DFT results

Calculations on a (110) slab of CrNi5Zn4 (space group P4/mmm) (7.3 Å thick) with MACE-MPA-0 (machine-learned potential) yield a surface energy of 1.7 J/m².
With PET-OMat-S (machine-learned potential), we obtain for the (001) surface of Co2Pd3Ni4 (space group C2/m) (11.0 Å film) a surface energy of 1.9 J/m².
With PET-OMAD-S (machine-learned potential), we obtain for a (100) slab of Mg2Zn2Al (space group P4/mbm) (6.6 Å thick) a surface energy of 1.0 J/m².
With HSE06 hybrid DFT, we obtain for a (100) slab of MgGaAs (space group C2) (3.7 Å thick) a surface energy of 0.5 J/m².
Calculations on a (10-10) slab of MgZr6Bi2 (space group P-62m) (13.5 Å thick) with HSE06 hybrid DFT (remark: doubtful: it includes the strain energy of another functional's geometry) yield a surface energy of 1.5 J/m².
With WC, we obtain for the (110) surface of Pt5Cu4 (space group I4/mmm) (11.4 Å film) (remark: doubtful: it includes the strain energy of another functional's geometry) a surface energy of 2.0 J/m².
With HSE06 hybrid DFT, we obtain for the (010) surface of Y2IrNi (space group Amm2) (11.6 Å film) (remark: doubtful: it includes the strain energy of another functional's geometry) a surface energy of 1.4 J/m².
Calculations on a (0001) slab of Fe3Ir (space group R-3m) (3.4 Å thick) with HSE06 hybrid DFT (remark: doubtful: it includes the strain energy of another functional's geometry) yield a surface energy of 2.4 J/m².
Calculations on the (100) surface of CoNi2Al4 (space group C2/m) (4.4 Å film) with vdW-DF3-opt2 (remark: doubtful: it includes the strain energy of another functional's geometry) yield a surface energy of 1.6 J/m².
With r2SCAN meta-GGA, we obtain for a (110) slab of FrRbMnF6 (space group F-43m) (6.3 Å thick) a surface energy of 0.1 J/m².
Calculations on a (010) slab of HfO2 (space group C2/m) (11.8 Å thick) with TM (remark: doubtful: it includes the strain energy of another functional's geometry) yield a surface energy of 1.7 J/m².
Calculations on a (001) slab of Ti2Sn (space group I4/mmm) (4.5 Å thick) with vdW-DF2 (remark: doubtful: it includes the strain energy of another functional's geometry) yield a surface energy of 2.4 J/m².
With r2SCAN meta-GGA, we obtain for the (010) surface of PdSeI2 (space group P-1) (6.3 Å film) (remark: doubtful: it includes the strain energy of another functional's geometry) a surface energy of 0.4 J/m².
Calculations on a (0001) slab of TiZn3 (space group P63/mmc) (4.3 Å thick) with GGA-PBEsol yield a surface energy of 1.5 J/m².
With SevenNet-l3i5 (machine-learned potential), we obtain for a (11-20) slab of ScCrAs2 (space group R-3m) (7.5 Å thick) a surface energy of 0.9 J/m².
With HSE06 hybrid DFT, we obtain for a (100) slab of Y4CS3 (space group I4/mmm) (8.1 Å thick) (remark: doubtful: it includes the strain energy of another functional's geometry) a surface energy of 0.6 J/m².